Simulation summary

According to LAK on r2SCAN geometries, a Zn atom (bonded to 4 O; 2.43 Å from the defect) at an O vacancy (charge 0; the missing O was bonded to 1 In, 1 Ga and 2 Zn; nearest metals Ga at 1.7 Å, In at 1.9 Å, Zn at 2.4 Å, Zn at 2.9 Å and Zn at 2.9 Å) in amorphous In-Ga-Zn oxide (In:Ga:Zn = 3:1:2) (remark: such values missed their lab check; a learned potential made the glass; includes a lasting rearrangement of the glass) has a C_Q(⁶⁷Zn) of 38.7 MHz.
At the r2SCAN level, a Zn atom (bonded to 4 O at 1.89 to 2.03 Å) (the lower in coupling of 2 such) in amorphous In-Ga-Zn oxide (In:Ga:Zn = 1:3:6) (defect-free, quenched sample 3) (remark: such values missed their lab check; a learned potential made the glass) shows a C_Q(⁶⁷Zn) of -22.2 MHz and a quadrupole asymmetry parameter η of 0.79.
According to HSE06 on r2SCAN geometries, a Zn atom (bonded to 4 O; to 5 O without the defect; 3.15 Å from the defect) at interstitial H (charge -1; as H on metal; nearest metals Ga at 1.6 Å, Ga at 2.4 Å, Ga at 2.9 Å, Ga at 3.0 Å and Zn at 3.1 Å) in amorphous GaZnO_x (Ga/Zn = 5/1) (remark: such values missed their lab check; a learned potential made the glass; usually not the lowest form at this charge) has a C_Q(⁶⁷Zn) of 18.1 MHz.
At the r2SCAN level, a Zn atom (bonded to 4 O; 3.76 Å from the defect) at interstitial H (charge +1; as a hydroxyl; nearest metals Zn at 2.3 Å, Ga at 2.4 Å, In at 2.5 Å, In at 2.8 Å and Zn at 3.0 Å) in amorphous InGaZnO4 cooled from the melt at 3 K/ps (remark: such values missed their lab check; a learned potential made the glass; includes a lasting rearrangement of the glass) shows a C_Q(⁶⁷Zn) of -21.0 MHz and a quadrupole asymmetry parameter η of 0.56.
At the r2SCAN level, a Zn atom (bonded to 4 O; 3.19 Å from the defect) at an O vacancy holding one H (charge -1; as H on metal; the missing O was bonded to 1 In, 1 Ga and 1 Zn; nearest metals Zn at 1.8 Å, In at 2.3 Å, Ga at 2.8 Å, Zn at 3.2 Å and Ga at 3.5 Å) in amorphous 1:3:2 indium-gallium-zinc oxide (remark: such values missed their lab check; a learned potential made the glass; metals trap two of the electrons, and in HSE06 such forms are almost never as stable as charge +1; includes a lasting rearrangement of the glass) shows a C_Q(⁶⁷Zn) of 17.0 MHz and a quadrupole asymmetry parameter η of 0.72.
According to HSE06 on r2SCAN geometries, a Zn atom (bonded to 4 O; 3.78 Å from the defect) at an O vacancy holding one H (charge +1; as H on metal; the missing O was bonded to 3 In and 1 Ga; nearest metals Ga at 1.8 Å, In at 2.2 Å, In at 2.3 Å, In at 2.3 Å and In at 3.4 Å) in amorphous 5:1:3 indium-gallium-zinc oxide (remark: such values missed their lab check; a learned potential made the glass) has a C_Q(⁶⁷Zn) of 25.8 MHz.
At the r2SCAN with semicore states level, a Zn atom (bonded to 4 O at 1.91 to 2.05 Å) in amorphous In-Ga-Zn oxide (In:Ga:Zn = 2:2:1) (defect-free, quenched sample 4) (remark: such values missed their lab check; a learned potential made the glass) shows a C_Q(⁶⁷Zn) of -17.4 MHz.
According to r2SCAN, a Zn atom (bonded to 5 O at 1.98 to 2.22 Å) in amorphous In-Ga-Zn oxide (In:Ga:Zn = 2:1:1) (defect-free, quenched sample 1) (remark: such values missed their lab check; a learned potential made the glass) has a C_Q(⁶⁷Zn) of 18.1 MHz and a quadrupole asymmetry parameter η of 0.30.
According to LAK on r2SCAN geometries, a Zn atom (bonded to 4 O; 3.97 Å from the defect) at interstitial H (charge -1; as H on metal; nearest metals Zn at 1.6 Å, Zn at 1.7 Å, Ga at 2.8 Å, Zn at 3.3 Å and Ga at 3.3 Å) in amorphous 2:1:2 indium-gallium-zinc oxide (remark: such values missed their lab check; a learned potential made the glass; usually not the lowest form at this charge) has a C_Q(⁶⁷Zn) of -19.9 MHz.
According to HSE06 on r2SCAN geometries, a Zn atom (bonded to 4 O at 1.93 to 2.09 Å) in amorphous 4:2:3 indium-gallium-zinc oxide (defect-free, melt-quenched sample 4) (remark: such values missed their lab check; a learned potential made the glass) has a C_Q(⁶⁷Zn) of 22.6 MHz.
At the HSE06 on r2SCAN geometries level, a Zn atom (bonded to 4 O; 2.70 Å from the defect) at interstitial H (charge +1; as a hydroxyl; nearest metals Zn at 2.5 Å, In at 2.5 Å, Ga at 2.6 Å, Zn at 2.7 Å and Zn at 3.0 Å) in amorphous 5:1:6 indium-gallium-zinc oxide (remark: such values missed their lab check; a learned potential made the glass; includes a lasting rearrangement of the glass) shows a C_Q(⁶⁷Zn) of 31.8 MHz.
According to LAK on r2SCAN geometries, a Zn atom (bonded to 4 O; 3.60 Å from the defect) at an O vacancy holding one H (charge -1; as H on metal; the missing O was bonded to 1 Ga and 3 Zn; nearest metals Zn at 1.5 Å, Zn at 1.6 Å, Zn at 1.8 Å, Zn at 2.0 Å and Zn at 3.3 Å) in amorphous GaZnO_x (Ga/Zn = 1/2) (remark: such values missed their lab check; a learned potential made the glass; metals trap two of the electrons, and in HSE06 such forms are almost never as stable as charge +1) has a C_Q(⁶⁷Zn) of -22.4 MHz.
According to r2SCAN, a Zn atom (bonded to 4 O; 2.77 Å from the defect) at an O vacancy (charge 0; the missing O was bonded to 1 In and 3 Zn; nearest metals In at 1.2 Å, Zn at 2.0 Å, Zn at 2.4 Å, Zn at 2.8 Å and Zn at 3.3 Å) in amorphous 3:1:1 indium-gallium-zinc oxide (remark: such values missed their lab check; a learned potential made the glass) has a C_Q(⁶⁷Zn) of 26.6 MHz and a quadrupole asymmetry parameter η of 0.17.
At the r2SCAN with semicore states level, a Zn atom (bonded to 4 O at 1.96 to 2.05 Å) (the higher in coupling of 2 such) in amorphous 1:1:4 indium-gallium-zinc oxide (defect-free, melt-quenched sample 4) (remark: such values missed their lab check; a learned potential made the glass) shows a C_Q(⁶⁷Zn) of 26.8 MHz.
According to LAK on r2SCAN geometries, a Zn atom (bonded to 5 O; 2.48 Å from the defect) at interstitial H (charge +1; as a hydroxyl; nearest metals Zn at 2.3 Å, Zn at 2.5 Å, In at 2.7 Å, Zn at 2.7 Å and In at 2.9 Å) in amorphous InZnO_x (In/Zn = 1/1) (remark: such values missed their lab check; a learned potential made the glass; includes a lasting rearrangement of the glass) has a C_Q(⁶⁷Zn) of 17.4 MHz.
According to HSE06 on r2SCAN geometries, a Zn atom (bonded to 5 O; 3.91 Å from the defect) at interstitial H (charge +1; as a hydroxyl; nearest metals Zn at 2.1 Å, Zn at 2.4 Å, In at 2.6 Å, In at 2.7 Å and Zn at 2.7 Å) in amorphous InZnO_x (In/Zn = 1/3) (remark: such values missed their lab check; a learned potential made the glass; includes a lasting rearrangement of the glass) has a C_Q(⁶⁷Zn) of -22.0 MHz.